Calculated properties

When the dissociation step *Al(CH3)Br2 → *AlBr2 + *CH3 on the (111) facet of Mo is calculated with harmonic transition-state theory on r²SCAN+rVV10//rev-vdW-DF2 (remark: the same calculation in rev-vdW-DF2 missed its lab check on barriers), the log10 of the forward rate constant in s⁻¹ at 200 °C is 6.7, the log10 of the forward rate constant in s⁻¹ at 300 °C is 7.7, the log10 of the forward rate constant in s⁻¹ at 400 °C is 8.4, the log10 of the reverse rate constant in s⁻¹ at 300 °C, per site at unit coverages is 8.1 and the log10 of the fraction of gas-phase collisions with the surface that lead to reaction at 300 °C is 0.0.

We ran r²SCAN+rVV10 on GaEt3 adsorbed on bare Ti(0001) (undissociated, 0.84 molecules/nm²) (remark: the slab's magnetism is unchecked; the slab's magnetism is probably much exaggerated; at best metastable, as a reacted form is lower in r2SCAN+rVV10; some Bader basins are ill defined) and found that its adsorbate net charge from Bader analysis is -1.23 e.

When a Ga atom (bonded to 6 O; 2.42 Å from the defect) at interstitial H (charge -1; as a hydroxyl; nearest metals Ga at 2.4 Å, In at 2.4 Å, Zn at 2.5 Å, Zn at 2.7 Å and In at 3.1 Å) in a-In–Ga–Zn–O with cation ratio In:Ga:Zn = 2:2:1 is calculated with HSE06 on r²SCAN geometries (remark: such values missed their lab check; a learned potential made the glass; metals trap two of the electrons, and in HSE06 such forms are almost never as stable as charge +1; includes a lasting rearrangement of the glass), the ⁷¹Ga quadrupole coupling C_Q (eQV_zz/h) is 9.5 MHz.

When RP-structured Sr4Ti3O10 ((001) film at +2% biaxial strain, space group Aea2, the ideal Ruddlesden-Popper cell's axes a ≤ b, single domain at 0 K and fixed strain) is calculated with LDA (remark: the same calculation in r2SCAN+rVV10 missed its lab check; the cell is polar, so this may be a frozen ferroelectric's response), the ΔD/(ε_0 ΔE) normal to the film between E = ±1 MV/cm is 28.5, the induced out-of-plane polarisation at a field of 1 MV/cm is 2.43 μC/cm² and the ESD (1 MV/cm, field normal to film) is 1.21 J/cm³.

We ran r²SCAN on a Zn atom (neighbours O at 1.89, 1.93, 2.16 and 2.24 Å; nearest metal Ga at 2.70 Å; 2.95 Å from the defect) at an O vacancy (charge +2; the missing O was bonded to 1 In, 1 Ga and 1 Zn; nearest metals In at 2.5 Å, Zn at 2.7 Å, Ga at 2.8 Å, Zn at 3.0 Å and In at 3.1 Å) in a-InGaZnO4 at a low density of 5.24 g/cm³ (remark: such values missed their lab check; a learned potential made the glass) and found that its zinc-67 quadrupolar coupling C_Q is -34.7 MHz and its asymmetry parameter η of the electric field gradient tensor is 0.77.

We ran scalar-relativistic CCSD(T) on an isolated pair of neutral C and Cu atoms (lowest electronic state found, relative to the separate atoms) (remark: not checked against measurements) and found that its pair potential V(r) at r = 1.5 Å is -1.122 eV.

When the etch step *NH + HBr(g) → Br (on 1 Ti) + *NH-H (HBr splitting its H-Br bond; once the site has reacted with 1 HBr) on TiN (100) surface, no adsorbates (A = 1.16 nm² per surface cell) is calculated with RPBE//r²SCAN+rVV10 (remark: not checked against measurements), the activation energy from the adsorbed state is 0.58 eV, the relative energy of the transition state, with the separated reactants as zero is 0.40 eV and the reverse activation energy is 0.62 eV.

When the P interstitial (P_i) in InAl7N8 (space group Cm) (atomically ordered alloy) is calculated with DD-RSH-CAM (remark: a lower state may be missing; this method missed its lab check), the transition level (3+/+) above E_v is 2.50 eV, the transition level (3+/+) below E_c is 2.73 eV, the donor level (+/0) above E_v is 2.60 eV, the donor level (+/0) below E_c is 2.62 eV, the acceptor level (0/-) above E_v is 3.67 eV and the acceptor level (0/-) below E_c is 1.56 eV.

When CH3C(CH2)NH2 adsorbed on the Si-terminated CoSi2(111) surface is calculated with optB88-vdW//rev-vdW-DF2 (remark: the same calculation in rev-vdW-DF2 missed its lab check), the adsorption energy E_ads (negative = bound) is -1.16 eV and the formation energy referenced to gas-phase CH4, NH3 and H2 is 2.05 eV.

We ran r²SCAN on Sb on Si's site at the Frank partial of interstitial type in Si (silicon) (space group Fd-3m) (Burgers vector 1/3⟨111⟩, line along ⟨110⟩, fault plane (111), core structure: 5/7 ring, with every atom fourfold, one defect per 15.4 Å of line) (remark: this method missed its lab check) and found that its dislocation binding energy for a Fermi level 0.16 eV above the valence band maximum, positive if attractive is 0.50 eV and its dislocation binding energy for a Fermi level 0.42 eV above the valence band maximum, positive if attractive is 0.50 eV.

We ran r²SCAN + Landauer transport on Ru at the Σ11 (113) symmetric tilt boundary about [1-10] in fcc Cu (taking the place of copper atoms, 1.18 solute atoms per square nanometre) (remark: this method missed its lab check on pure metals' clean boundaries; the solute hardly binds there; the solute's site lies off the boundary plane; may not be converged) and found that its solute contribution to the specific grain boundary resistance is 0.165 fΩ m², its RA is 0.230 fΩ m², its R̄ is 20.7 % and its conductance per area from the Landauer formula is 0.8995 ×10¹⁵ S/m².

We ran transition-state theory on HSE06-D3(BJ)//r²SCAN+rVV10 on the reaction MoCl5 → MoCl4* + Cl* at a full inhibitor layer of acetylacetone (enol) (bound by Hacac + OH* → C5H7O2* + H2O; 3.1 per nm²) on amorphous Ta2O5 with 4.7 OH/nm² (1.27 nm² periodic slab, gas held at 10 Pa) (remark: not checked against measurements; a product has no bond to the surface, and might desorb; a surface atom is drawn up, over an unknown barrier; from a constrained structure, not a true saddle; one patch of a glass that a learned potential made; other bonds change too; the slab has a lower form; with estimated vibrations) and found that its log10 of the reverse rate constant in s⁻¹ at 400 °C is -3.0.

When wurtzite-type AlN with scandium substituted on 8.33% of the cation sites ((0001) film, -1% epitaxial strain, one Al44Sc4N48 SQS supercell, single-domain state) is calculated with PBEsol (remark: not checked against measurements), the elastic tensor component C11 is 366 GPa, the elastic tensor component C12 is 152 GPa, the elastic tensor component C13 is 119 GPa, the elastic tensor component C33 is 331 GPa and the elastic tensor component C44 is 101 GPa.

We ran LDA on wurtzite GaN with Sc on 25% of the cation sites ((0001) film at +1% biaxial strain, one quasi-random Ga36Sc12N48 cell, uniform polarization reversal through the layered hexagonal structure) (remark: the same calculation in r2SCAN+rVV10 missed its lab check; real films switch at far lower fields) and found that its theoretical intrinsic coercivity from the steepest slope of the polarization-reversal path, forward is 26.0 MV/cm and its intrinsic coercive field from max. dE/dP along the path, backward switching is 26.2 MV/cm.

We ran detailed balance with unit sticking on optB88-vdW//rev-vdW-DF2 on atomic I adsorbed on Ru(0001) (remark: the same calculation in rev-vdW-DF2 missed its lab check on binding energies) and found that its log10(k_des/s⁻¹) at 200 °C is -23.8, its log10(k_des/s⁻¹) at 300 °C is -17.2 and its log10(k_des/s⁻¹) at 400 °C is -12.5.

When an intermediate of the gas-phase ligand exchange MoI4 + Al(CH3)2Cl → MoClI3 + Al(CH3)2I (triplet, with both the old and the new bonds) is calculated with r²SCAN-D4//ωB97X-D3(BJ) (remark: not checked against measurements), the relative enthalpy at 298 K (vs. separated reactants) is -49.7 kJ/mol.

When an unsupported 6-cation-layer (001) slab cleaved from ferroelectric o-ZrO2 (Pca21) (polar axis c, 1×2 cell, with 2 × (OH⁻ added on the positive face and H⁺ added on the negative face), doped with 1 Ge for Zr per 53 Å² cell, dopants in the middle layers) is calculated with r²SCAN on r²SCAN+rVV10 geometries (remark: not checked against measurements; sensitive to the arrangement of H; its sign can depend on which middle layer the dopants took), the doping-induced change in the vacuum level difference (positive polar surface minus negative polar surface) is 0.86 eV.

We ran r²SCAN+rVV10 on the reaction N-H* + HfCl4 → N-HfCl3* + HCl at a full inhibitor layer of pivalic acid (bound by tBuCOOH + NH2* → C5H9O2* + NH3; 3.4 per nm²), less one molecule per cell, on amorphous Si3N4 with 4.3 NH2 and 4.3 NH per nm² (1.16 nm² cell) (remark: not checked against measurements; its edge-sharing tetrahedra may be unusually reactive; one patch of a glass that a learned potential made; the slab has a lower form) and found that its ΔE_rxn (separated reactants → separated products) is 0.46 eV.

We ran CCSD(T)//PBE0-D3(BJ) on the gas-phase reaction SiMe2Cl2 + NH3 → SiMe2Cl(NH2) + HCl (remark: not checked against measurements; the barrier from the reactants' complex may be much higher) and found that its enthalpy of activation at 298 K (one step, relative to separated reactants) is 47.6 kJ/mol.

When bis(cyclopentadienyl)dimethylhafnium adsorbed on W native oxide, modeled as a-WO3 with 4.1 OH/nm² (1.46 nm² periodic slab, gas held at 10 Pa) is calculated with transition-state theory on rev-vdW-DF2//r²SCAN+rVV10 (remark: not checked against measurements; one patch of a glass that a learned potential made), the log10 of the equilibrium site occupancy (fraction of sites) by the intact molecule at 250 °C, neglecting reactions is -6.8.

When the removal of one surface atom as AlO(g) on Al(100) surface carrying 9.4 adsorbed oxygen atoms per nm², with no termination before adsorption (A = 1.27 nm² per surface cell) is calculated with r²SCAN+rVV10 (remark: not checked against measurements; a rebuilt layer, which a real surface needn't reach; an upper bound), the energy cost of removal at the easiest site found, with any ligands abstracted from the surface is 7.11 eV.

We ran RPBE//r²SCAN+rVV10 on the reaction Si (adatom) + Ga (top layer) → Si (top layer) + Ga (adatom) (an adatom's exchange into the top layer) on clean (110) face of GaP (lateral cell area of 1.25 nm²) (remark: not checked against measurements) and found that its activation energy is 0.46 eV, its reverse activation energy is 1.63 eV and its overall energy barrier (largest rise from any state to a later one) is 0.47 eV.

When a Ru-on-Al substitution (Ru_Al) in wurtzite aluminum nitride (space group P6_3mc) (spin state with total moment 1 μB for defect charge 0 and 2 μB for defect charge -1) is calculated with HISS (remark: the spin is unsure; such values missed their lab check), the full width at half maximum of the emission band at 0 K for electron capture at charge 0 is 0.60 eV and the emission FWHM at 0 K for hole capture in charge state -1 is 0.58 eV.

We ran LC-ωPBE-D3(BJ)/SMD//B3LYP-D4 on the aqueous cleavage of the Si-H bond of SiH(SiH3)2-H (a cluster model of silicon) by water (helped by HF) (3 further explicit waters, etchant at 1 mol/L, associative path) (remark: this method missed its lab check) and found that its Δ‡G at 25 °C (greatest increase from the reactants or any preceding local minimum) is 131.7 kJ/mol and its log10 of the per-bond transition state theory rate in s⁻¹ at 25 °C in 1 M etchant is -10.3.